First-principles data

PBEsol predicts that TaTiSb [P4/nmm] (with the lattice vectors of HfTiSb) has a c-axis resistivity–mean free path product of 28.38 10⁻¹⁶ Ω m². LDA gives CaYS2 [P4/mmm] an enthalpy of formation of -2.3 eV per atom.